Computed values

Within r2SCAN, Zn at the Σ9 symmetric tilt grain boundary with [1-10] tilt axis and (114) habit plane in fcc Rh (substituting on the most compressed Rh site, one solute atom per 1.23 nm²) (remark: this method missed its lab check) is found to have a segregation energy from a substitutional site in bulk Rh (negative if bound) of -0.09 eV.